First-principles data

Ge on the Mg site (Ge_Mg) in MgO (Fm-3m) (charge +1, spin 1/2, about Oh symmetry, nucleus: Mg with 6 O at 2.07 to 2.15 Å, 4.24 Å from the atom with the most spin, mean of 6 alike) was studied in HSE06 (remark: this charge is never the stable one), where its ²⁵Mg nuclear quadrupole coupling constant equals 1.95 MHz, its quadrupolar asymmetry parameter η_Q equals 0.00, its spin density integrated over the atom's Voronoi cell equals 0.009 electrons, its l = 0 projected spin population in the atom's PAW sphere equals 0.002 electrons, its site-projected net spin of p character (PAW sphere) equals 0.002 electrons and its N_d↑ − N_d↓ in the atom's PAW sphere equals 0.001 electrons.
Mg on Al's site next to a vacancy of O in theta-Al2O3 (C2/m) (charge 0, spin 1/2, on the O site with 3 Al at a mean 1.83 Å and the Al site with 6 O at a mean 1.93 Å, about C1 symmetry, nucleus: Mg with 5 O at 1.95 to 2.10 Å, part of the defect, 3.33 Å from the atom with the most spin) was studied in r2SCAN on HSE06 geometries (remark: this charge is never the stable one), where its ²⁵Mg nuclear quadrupole coupling constant equals 13.2 MHz and its spin density integrated over the atom's Voronoi cell equals 0.106 electrons.